Computed values

Crystal  Symmetry  System  Theory  Remark  Result
4H-SiC  -  defect pair of H at an interstitial site and H at an interstitial site, 4H polytype, charge -1, spin 1/2, about C1 symmetry, nucleus: Si with 4 C at 1.88 to 1.89 Å, 3.95 Å from the atom with the most spin  DD-PBE0 on HSE06 geometries  this charge is never the stable one  Voronoi atomic spin population ρ 0.017 electrons
diamond cubic Si  -  defect pair of a Pt substitutional and C at an interstitial site, charge -1, spin 1/2, about Cs symmetry, nucleus: Si with 4 Si at 2.33 to 2.37 Å, 3.29 Å from the atom with the most spin, mean of 2 alike  DD-PBE0 on HSE06 geometries  -  Voronoi atomic spin population ρ 0.041 electrons
monoclinic HfO2  -  Mo-on-Hf substitution, charge 0, spin 1, about C1 symmetry, nucleus: Hf with 7 O at 2.05 to 2.25 Å, 3.42 Å from the atom with the most spin  HSE06  -  Voronoi atomic spin population ρ 0.003 electrons; d-projected spin magnetization within the atom's PAW sphere 0.002 electrons
β-Si3N4  -  Si on the N site, charge +2, spin 1/2, on the N site with 3 Si at a mean 1.73 Å, about C1 symmetry, nucleus: Si with 3 N at 1.68 to 1.70 Å and 1 Si at 2.33 Å, 2.33 Å from the atom with the most spin  HSE06  -  Voronoi atomic spin population ρ 0.160 electrons; site-projected net spin of s character (PAW sphere) 0.009 electrons; site-projected net spin of p character (PAW sphere) 0.047 electrons; d-projected spin magnetization within the atom's PAW sphere 0.030 electrons
alpha-quartz SiO2  P3221  defect pair of a B-on-Si substitution and a F-on-O substitution, charge -1, spin 1/2, about C1 symmetry, nucleus: F with 1 B at 1.48 Å, part of the defect, 2.1 Å from the atom with the most spin  r²SCAN on HSE06 geometries  this charge is never the stable one  Voronoi atomic spin population ρ 0.106 electrons